Calculated properties

Mg4La2NdAg4 [Immm] / PBEsol / formation energy per atom -0.22 eV atom⁻¹
tetragonal Ga<sub>4</sub>Cu<sub>2</sub>VZr [P4mm] / LDA / DOS within ~0.4 eV of E<sub>F</sub> 0.581 states/eV per atom